| Crystal | Case | Functional | Remark | Result |
|---|---|---|---|---|
| amorphous SiO2 with 4.1 OH per nm² | band of the O-H stretch of hydrogen-bonded OH bonded to Si (the lower in wavenumber of 2 such; one mode per cell) at the reacting site before the step O-H* + SiMe3(OEt) → O-SiMe2(OEt)* + CH4, 1.5 nm² cell | rev-vdW-DF2 | one small patch, and a learned potential made the glass | mean length of the stretching bonds 0.992 Å |
| clean amorphous InGaZnO4 surface | band of the antisymmetric C-H stretch of CH3 bonded to Ga (2 modes per cell) at the reacting site after the step AlMe2* → AlMe* + Me* (earlier: AlMe3 monomer dissociates at its bond to Me), 1.2 nm² cell | r2SCAN+rVV10 | one small patch, and a learned potential made the glass; the product may have lower forms | mean length of the stretching bonds 1.092 Å; Cartesian force constant between the bond's two atoms (along the bond) 30.8 eV/Å² |
| otherwise H-terminated Si(110) | band of the Si-H stretch of SiH bonded to Ge and two Si (one mode per cell) at the reacting site after the step GeH4(g) → GeH3* + H* (at two bonded surface atoms (bare Ge and bare Ge)), 1.3 nm² cell | r2SCAN+rVV10 | the product may have lower forms | mean length of the stretching bonds 1.494 Å; Cartesian force constant between the bond's two atoms (along the bond) 15.9 eV/Å² |
| hydroxyl-terminated α-Al2O3(0001) (15.3 μ-OH/nm²) | band of the O-H stretch of hydrogen-bonded OH bonded to two Al and Ru (the lower in wavenumber of 2 such; one mode per cell) at the reacting site after the step O-H* + Ru(EtCp)2 → O-Ru(EtCp)* + EtCpH, 1.4 nm² cell | PBEsol | the product may have lower forms | mean length of the stretching bonds 0.994 Å |
| pristine (0001) face of beta-Si3N4 | band of the C-H stretch of CH3 bonded to two Si (the 2nd highest in wavenumber of 3 such; one mode per cell) at the reacting site after the step SiMe3(NMe2) → SiMe3* + NMe2*, 1.5 nm² cell | r2SCAN+rVV10 | the product may have lower forms | mean length of the stretching bonds 1.102 Å; Cartesian force constant between the bond's two atoms (along the bond) 28.4 eV/Å² |
| bare (111)-oriented Rh | band of the C-H stretch of CH3 bonded to two Rh (the higher in wavenumber of 2 such; one mode per cell) at the reacting site before the step Me* + H* → CH4 (earlier: CH4 dissociates at a bond to H), 1.0 nm² cell | r2SCAN+rVV10 | - | mean length of the stretching bonds 1.095 Å; Cartesian force constant between the bond's two atoms (along the bond) 29.8 eV/Å² |
| bare (0001)-oriented Ru | band of the Ru-C stretch of C bonded to O and Ru (one mode per cell) at the reacting site after the step W(CO)6 → W(CO)5* + CO*, 1.0 nm² cell | rev-vdW-DF2 | the product may have lower forms | mean length of the stretching bonds 1.894 Å |
| GaN(10-10) (bare) | band of the symmetric Mo-N stretch of N bonded to three Ga and Mo (mixed with the Ga-N stretch of N bonded to three Ga and Mo; one mode per cell) at the reacting site after the step MoO2Cl2 → MoO2Cl* + Cl*, 1.0 nm² cell | PBEsol | the product may have lower forms | mean length of the stretching bonds 2.008 Å |
| GaAs(110) (bare) | band of the Mo-Cl stretch of Cl bonded to Mo (one mode per cell) at the reacting site after the step MoO2Cl2 → MoO2Cl* + Cl*, 1.4 nm² cell | r2SCAN+rVV10 | the product may have lower forms | mean length of the stretching bonds 2.234 Å; Cartesian force constant between the bond's two atoms (along the bond) 17.6 eV/Å² |
| bare (110)-oriented W | band of the C-C stretch of CH bonded to two C and Ru (the lower in wavenumber of 2 such; one mode per cell) at the reacting site after the step RuCp2 → Ru(C5H5)* + C5H5*, 1.1 nm² cell | rev-vdW-DF2 | the product may have lower forms | mean length of the stretching bonds 1.429 Å |
| bare (111)-oriented Ir | band of the antisymmetric N-C stretch of CH3 bonded to N (mixed with the rock of CH3 bonded to N; the higher in wavenumber of 2 such; one mode per cell) at the reacting site after the step SiMe3* → SiMe2* + Me* (earlier: SiMe3(NMe2) dissociates at its bond to NMe2), 1.0 nm² cell | r2SCAN+rVV10 | the product may have lower forms | mean length of the stretching bonds 1.469 Å; Cartesian force constant between the bond's two atoms (along the bond) 17.7 eV/Å²; share of the named motion in the band 55 % |
| 2×1-reconstructed (100) face of germanium with one hydrogen atom chemisorbed on every dimer atom | band of the C-H stretch of CH3 bonded to N (the higher in wavenumber of 2 such; one mode per cell) at the reacting site after the step Ge-H* + Hf(NEtMe)4 → Ge-NEtMe* + HfH(NEtMe)3, 1.3 nm² cell | PBEsol | the product may have lower forms | mean length of the stretching bonds 1.107 Å |
| bare (0001)-oriented Co | band of the C-C stretch of CH bonded to two C (mixed with the bend of CH bonded to two C and Co; the 4th highest in wavenumber of 4 such; one mode per cell) at the reacting site after the step aniline → NHPh* + H* (aniline dissociates at a bond to H), 0.8 nm² cell | rev-vdW-DF2 | the product may have lower forms | mean length of the stretching bonds 1.437 Å |
| H-covered Al0.25Ga0.75N(0001) | band of the Ga-H stretch of GaH bonded to three N (2 modes per cell) at the reacting site before the step H* + H* → H2(g) (at two neighbouring top atoms (Ga-H and Ga-H); with H on three top atoms in four), 1.0 nm² cell | rev-vdW-DF2 | - | mean length of the stretching bonds 1.556 Å |
| bare (110)-oriented Mo | band of the C-C stretch of CH3 bonded to C (mixed with the symmetric N-C stretch of CH bonded to two C and N; the 3rd highest in wavenumber of 3 such; one mode per cell) at the reacting site after the step SiH3(NiPr2) → SiH3* + NiPr2*, 1.1 nm² cell | rev-vdW-DF2 | the product may have lower forms | mean length of the stretching bonds 1.531 Å |
| hydroxylated m-ZrO2(001) surface at a bridging OH coverage of 7.5 nm⁻² | band of the O-H stretch of hydrogen-bonded OH bonded to two Zr (4 modes per cell), 1.1 nm² cell | rev-vdW-DF2 | - | mean length of the stretching bonds 0.989 Å |
| aminated monoclinic HfO2(001), with 3.8 bridging NH2 and 3.8 bridging OH per nm² | band of the symmetric N-H stretch of NH2 bonded to two Hf (3 modes per cell) at the reacting site before the step N-H* + HfCl4 → N-HfCl3* + HCl, 1.1 nm² cell | rev-vdW-DF2 | - | mean length of the stretching bonds 1.023 Å |
| TiN(100) (bare) | band of the Ti-Cl stretch of Cl bonded to Ti (one mode per cell) at the reacting site after the step HfCl4 → HfCl3* + Cl*, 1.2 nm² cell | r2SCAN+rVV10 | the product may have lower forms | mean length of the stretching bonds 2.354 Å; Cartesian force constant between the bond's two atoms (along the bond) 5.2 eV/Å² |